DFT results

When cubic ZnS (F-43m) with Al on 1.56% of the Zn sites (4.0×10²⁰ cm⁻³) (periodic array of neutral dopants, at the undoped r2SCAN lattice, no spin-orbit coupling) is calculated with TASK on r2SCAN geometries (remark: not checked against measurements), the ratio of free-electron concentration to dopant concentration is 1.
We ran DFT-r2SCAN on ZnO (P63mc) with I on 6.25% of the O sites (2.6×10²¹ cm⁻³) (periodic array of neutral dopants, at the undoped r2SCAN lattice, no spin-orbit coupling) (remark: not checked against measurements; the structure may be peculiar to so small a cell) and found that its ratio of free-electron concentration to dopant concentration is 1.